Simulation summary

rev-vdW-DF2 gives MnS₂ [P6₃mc] (↑↑↓↓ spin order) a mean nearest-neighbour distance of 2.322 Å.

r2SCAN gives Sc₆AsP₂Sb₃ [C2/m] (-1.5% biaxial strain in (010), no Poisson relaxation) a mean nearest-neighbour distance of 2.717 Å, a shortest P–neighbor distance in the first coordination shell of 2.658 Å and a first-shell P bond distance (max.) of 2.678 Å.

HSE06 gives AlCoNbLi [F4̄3m] (-2.4% axial strain along [110] at fixed cross-section) a mean nearest-neighbour distance of 2.503 Å, a shortest Co–neighbor distance in the first coordination shell of 2.500 Å and a first-shell Co bond distance (max.) of 2.552 Å.

PBEsol predicts that Al₄CoGd₂Si₂ [I4/mmm] (+4.5% [110]/[001] shear strain) has a mean nearest-neighbour distance of 2.573 Å, a shortest Al–neighbor distance in the first coordination shell of 2.389 Å and a first-shell Al bond distance (max.) of 3.100 Å.

r2SCAN predicts that BaBiPS4 [C2/m] (on the lattice of BaBiBS4) has a mean nearest-neighbour distance of 2.301 Å and a mean distance between the phosphorus site and the 3 closest atoms of 2.010 Å.

r2SCAN predicts that Ga₂Co₂Ge [P3̄m1] (+2% biaxial strain in (0001), no Poisson relaxation) has a mean nearest-neighbour distance of 2.430 Å, a shortest Ge–neighbor distance in the first coordination shell of 2.420 Å and a first-shell Ge bond distance (max.) of 2.420 Å.

r2SCAN predicts that Zn₂MgBa [R3m] (+2% axial strain along [0001] at fixed cross-section) has a mean nearest-neighbour distance of 2.886 Å, a shortest Zn–neighbor distance in the first coordination shell of 2.599 Å and a first-shell Zn bond distance (max.) of 2.798 Å.

r2SCAN gives In2Al3N3P2 [R3m] (on the lattice of Ga2Al3N3P2) a mean nearest-neighbour distance of 1.995 Å and a mean distance between the In site and its first-shell neighbors of 2.082 Å.